Simulation summary

Calculations on ZrIrSb (F-43m) with an optimally tuned hybrid (PBE-based, with a spin-orbit correction) yield a calculated Eg^dir − Eg (optimally tuned hybrid) of 0.40 eV.
Calculations on ErYRu2 (Fm-3m) with r2SCAN (remark: 4f moments left out) yield a magnetic moment of 0.00 μ_B/atom.
Calculations on LaRhSi (210) (P213, No. 198) with r2SCAN yield an electron work function of 3.53 eV.
With HSE06, we obtain for VSbO5 (C2/c, No. 15) a calculated Eg^dir of 3.50 eV.
Calculations on K2BeBr4 (P21/m, No. 11) with r2SCAN yield a ΔHf of -1.67 eV per atom.
With r²SCAN+rVV10, we obtain for Ta2VO6(AsO4) (P21/c) a ΔHf of -2.54 eV per atom.
Calculations on dilute Sb in Cu (360 °C, −1.5 GPa) with PBEsol barriers and modes in the five-frequency model (remark: positive pressure is hydrostatic tension) yield a log₁₀ D_solute (cm²/s) of -16.30.
Calculations on La3Ni4 (Immm, No. 71) with r2SCAN yield a volume of 21.2 Å³ per atom.
With r2SCAN, we obtain for the defect formed by adding 2 Pt and 2 H to silicon (geometry 507383) a net change in energy since the start of -1.83 eV.
With PBE, we obtain for LiBaPdGe (P21/m, No. 11) a volume of 24.8 Å³ per atom.
With r2SCAN, we obtain for hexagonal Y2O2S a calculated Eg^dir of 3.76 eV.
Calculations on BiHg2F7 (Cc, No. 9) with r2SCAN yield a mass density of 8.92 g/cm³, a formation energy ΔEcp relative to the most competing phases of 29 meV/atom and an E_coh of 2.92 eV per atom.
Calculations on Ba2ScGaO5 (P63/mmc, No. 194) with r2SCAN yield a volume of 16.4 Å³ per atom.
With r²SCAN+rVV10, we obtain for SI2O6 (C2/c) a magnetic moment of 0.00 μ_B/atom.
With r2SCAN, we obtain for Ca2BeGe2O7 (P-421m, No. 113) a calculated Eg^dir of 4.64 eV.
Calculations on ZnP2H2 (P1) with HSE06 yield a calculated Eg^dir of 2.93 eV.